Computed values

Calculations on SrRuCuGe2 [#119] with r2SCAN meta-GGA yield a main component Vzz of the EFG tensor at Ge of -8.85 ×10²¹ V/m², a quadrupole asymmetry parameter for germanium of 0.46, a magnitude of CQ(Ge) of 41.9 MHz and a highest nuclear quadrupole resonance frequency of germanium of 6.86 MHz.

With r2SCAN meta-GGA, we obtain for SrHfCu4Al2 [P-6m2] a main component Vzz of the EFG tensor at Sr of -2.48 ×10²¹ V/m², a quadrupole asymmetry parameter for strontium of 0.00, a magnitude of CQ(Sr) of 18.3 MHz, a highest nuclear quadrupole resonance frequency of strontium of 3.05 MHz, a main component Vzz of the EFG tensor at Hf of -10.1 ×10²¹ V/m² and a quadrupole asymmetry parameter for hafnium of 0.00.

Calculations on Y4CoAg [#15] with r2SCAN meta-GGA yield a main component Vzz of the EFG tensor at Co of 1.84 ×10²¹ V/m², a quadrupole asymmetry parameter for cobalt of 0.55, a magnitude of CQ(Co) of 18.7 MHz, a highest nuclear quadrupole resonance frequency of cobalt of 3.88 MHz, a main component Vzz of the EFG tensor at Ag of -6.07 ×10²¹ V/m² and a quadrupole asymmetry parameter for silver of 0.02.

Calculations on BaEuAl4O8 [P-31m] with r2SCAN meta-GGA yield a main component Vzz of the EFG tensor at Ba of 1.31 ×10²¹ V/m², a quadrupole asymmetry parameter for barium of 0.00, a magnitude of CQ(Ba) of 7.47 MHz, a highest nuclear quadrupole resonance frequency of barium of 3.73 MHz, a main component Vzz of the EFG tensor at Eu of -12.2 ×10²¹ V/m² and a quadrupole asymmetry parameter for europium of 0.00.

Calculations on TiNb2V2B6 [#65] with r2SCAN meta-GGA yield a main component Vzz of the EFG tensor at Ti of 1.52 ×10²¹ V/m², a quadrupole asymmetry parameter for titanium of 0.73, a magnitude of CQ(Ti) of 9.06 MHz, a highest nuclear quadrupole resonance frequency of titanium of 1.83 MHz, a main component Vzz of the EFG tensor at Nb of 2.24 ×10²¹ V/m² and a quadrupole asymmetry parameter for niobium of 0.24.

Calculations on Ir3ZnGa2 [P4/mmm] with r2SCAN meta-GGA yield a main component Vzz of the EFG tensor at Zn of 0.88 ×10²¹ V/m², a quadrupole asymmetry parameter for zinc of 0.00, a magnitude of CQ(Zn) of 2.60 MHz, a highest nuclear quadrupole resonance frequency of zinc of 0.779 MHz, a main component Vzz of the EFG tensor at Ga of -0.23 ×10²¹ V/m² and a quadrupole asymmetry parameter for gallium of 0.00.

With r2SCAN meta-GGA, we obtain for Sc2Ir5SiB2 [#127] a main component Vzz of the EFG tensor at Sc of 2.13 ×10²¹ V/m², a quadrupole asymmetry parameter for scandium of 0.36, a magnitude of CQ(Sc) of 11.3 MHz, a highest nuclear quadrupole resonance frequency of scandium of 2.40 MHz, a main component Vzz of the EFG tensor at Si of 1.80 ×10²¹ V/m² and a quadrupole asymmetry parameter for silicon of 0.00.

Calculations on HfTiRh [#129] with r2SCAN meta-GGA yield a main component Vzz of the EFG tensor at Hf of 5.24 ×10²¹ V/m², a quadrupole asymmetry parameter for hafnium of 0.00, a magnitude of CQ(Hf) of 427 MHz, a highest nuclear quadrupole resonance frequency of hafnium of 91.5 MHz, a main component Vzz of the EFG tensor at Ti of 0.83 ×10²¹ V/m² and a quadrupole asymmetry parameter for titanium of 0.00.

Calculations on Ag6TaNbTe8 [#115] with r2SCAN+rVV10 yield a main component Vzz of the EFG tensor at Ta of -0.23 ×10²¹ V/m², a quadrupole asymmetry parameter for tantalum of 0.00, a magnitude of CQ(Ta) of 17.8 MHz, a highest nuclear quadrupole resonance frequency of tantalum of 3.80 MHz, a main component Vzz of the EFG tensor at Nb of 0.051 ×10²¹ V/m² and a quadrupole asymmetry parameter for niobium of 0.00.

With r2SCAN meta-GGA, we obtain for Ba2NbN3 [#15] a main component Vzz of the EFG tensor at Nb of -3.75 ×10²¹ V/m², a quadrupole asymmetry parameter for niobium of 0.73, a magnitude of CQ(Nb) of 29.0 MHz and a highest nuclear quadrupole resonance frequency of niobium of 4.62 MHz.

With r2SCAN+rVV10, we obtain for Rb2NaAcBr6 [#14] a main component Vzz of the EFG tensor at Rb of -1.56 ×10²¹ V/m², a quadrupole asymmetry parameter for rubidium of 0.25, a magnitude of CQ(Rb) of 5.04 MHz, a highest nuclear quadrupole resonance frequency of rubidium of 2.55 MHz, a main component Vzz of the EFG tensor at Na of 0.176 ×10²¹ V/m² and a quadrupole asymmetry parameter for sodium of 0.77.

Calculations on titanium tin carbide MAX phase [#194] with r2SCAN meta-GGA yield a main component Vzz of the EFG tensor at Ti of 2.31 ×10²¹ V/m², a quadrupole asymmetry parameter for titanium of 0.00, a magnitude of CQ(Ti) of 13.8 MHz, a highest nuclear quadrupole resonance frequency of titanium of 2.95 MHz, a main component Vzz of the EFG tensor at Sn of -29.5 ×10²¹ V/m² and a quadrupole asymmetry parameter for tin of 0.00.

Calculations on TaFeNiIr [#47] with r2SCAN meta-GGA yield a main component Vzz of the EFG tensor at Ni of -0.81 ×10²¹ V/m², a quadrupole asymmetry parameter for nickel of 0.43, a magnitude of CQ(Ni) of 3.16 MHz and a highest nuclear quadrupole resonance frequency of nickel of 1.62 MHz.

Calculations on LaMgZn2Si2 [#164] with r2SCAN meta-GGA yield a main component Vzz of the EFG tensor at La of -0.77 ×10²¹ V/m², a quadrupole asymmetry parameter for lanthanum of 0.00, a magnitude of CQ(La) of 3.83 MHz, a highest nuclear quadrupole resonance frequency of lanthanum of 0.821 MHz, a main component Vzz of the EFG tensor at Mg of -0.36 ×10²¹ V/m² and a quadrupole asymmetry parameter for magnesium of 0.00.

With r2SCAN meta-GGA, we obtain for shandite Rh3Sn2S2 a main component Vzz of the EFG tensor at Rh of 1.76 ×10²¹ V/m², a quadrupole asymmetry parameter for rhodium of 0.39, a main component Vzz of the EFG tensor at S of -1.96 ×10²¹ V/m², a quadrupole asymmetry parameter for sulfur of 0.00, a magnitude of CQ(S) of 3.30 MHz and a highest nuclear quadrupole resonance frequency of sulfur of 1.65 MHz.

Calculations on Rb2MnVS4 [Fddd] with r2SCAN+rVV10 yield a main component Vzz of the EFG tensor at S of 0.87 ×10²¹ V/m², a quadrupole asymmetry parameter for sulfur of 0.14, a magnitude of CQ(S) of 1.46 MHz and a highest nuclear quadrupole resonance frequency of sulfur of 0.732 MHz.

Calculations on Cu3In2(PO4)4 [#14] with r2SCAN+U yield a main component Vzz of the EFG tensor at In of -5.25 ×10²¹ V/m², a quadrupole asymmetry parameter for indium of 0.59, a magnitude of CQ(In) of 98.1 MHz and a highest nuclear quadrupole resonance frequency of indium of 15.9 MHz.

With r2SCAN+U+rVV10, we obtain for TlCoScCl6 [C2] a main component Vzz of the EFG tensor at Sc of -0.10 ×10²¹ V/m², a quadrupole asymmetry parameter for scandium of 0.53, a magnitude of CQ(Sc) of 0.532 MHz and a highest nuclear quadrupole resonance frequency of scandium of 0.111 MHz.

Calculations on CaScRuO6 [#163] with r2SCAN meta-GGA yield a main component Vzz of the EFG tensor at Ca of -0.68 ×10²¹ V/m², a quadrupole asymmetry parameter for calcium of 0.00, a magnitude of CQ(Ca) of 0.666 MHz, a highest nuclear quadrupole resonance frequency of calcium of 0.143 MHz, a main component Vzz of the EFG tensor at Sc of 1.23 ×10²¹ V/m² and a quadrupole asymmetry parameter for scandium of 0.00.

Calculations on SbSBr [Pnma] with r2SCAN+rVV10 yield a main component Vzz of the EFG tensor at Sb of -22.3 ×10²¹ V/m², a quadrupole asymmetry parameter for antimony of 0.16, a magnitude of CQ(Sb) of 292 MHz, a highest nuclear quadrupole resonance frequency of antimony of 87.3 MHz, a main component Vzz of the EFG tensor at S of 6.18 ×10²¹ V/m² and a quadrupole asymmetry parameter for sulfur of 0.96.

Calculations on TlAcTeO6 [P-31c] with r2SCAN meta-GGA yield a main component Vzz of the EFG tensor at Tl of 15.7 ×10²¹ V/m², a quadrupole asymmetry parameter for thallium of 0.00, a main component Vzz of the EFG tensor at Ac of -11.4 ×10²¹ V/m², a quadrupole asymmetry parameter for actinium of 0.00, a main component Vzz of the EFG tensor at Te of 1.33 ×10²¹ V/m² and a quadrupole asymmetry parameter for tellurium of 0.00.

With r2SCAN+U, we obtain for AgNiPuO6 [P-31c] a main component Vzz of the EFG tensor at Ag of -0.32 ×10²¹ V/m², a quadrupole asymmetry parameter for silver of 0.00, a main component Vzz of the EFG tensor at Ni of -1.75 ×10²¹ V/m², a quadrupole asymmetry parameter for nickel of 0.00, a magnitude of CQ(Ni) of 6.85 MHz and a highest nuclear quadrupole resonance frequency of nickel of 3.42 MHz.

Calculations on K3Na2InBr6 [#12] with r2SCAN+rVV10 yield a main component Vzz of the EFG tensor at Na of 0.164 ×10²¹ V/m², a quadrupole asymmetry parameter for sodium of 0.69, a magnitude of CQ(Na) of 0.413 MHz, a highest nuclear quadrupole resonance frequency of sodium of 0.222 MHz, a main component Vzz of the EFG tensor at In of -1.33 ×10²¹ V/m² and a quadrupole asymmetry parameter for indium of 0.68.

With r2SCAN+U, we obtain for Ce7BBr12 [#148] a main component Vzz of the EFG tensor at B of 0.018 ×10²¹ V/m², a quadrupole asymmetry parameter for boron of 0.12, a magnitude of CQ(B) of 0.018 MHz and a highest nuclear quadrupole resonance frequency of boron of 0.009 MHz.